Compound	Symmetry	System	Method	Result
orthorhombic cesium silver fluoride (Cs₃AgF₄)	Immm, no. 71	(1 0 0) surface, 4.0 Å thick	PBEsol	ionization potential 3.04 eV
monoclinic MgZn₂HgSeTe₃	Pm, no. 6	-	HSE06	CBM effective mass 0.12 m_e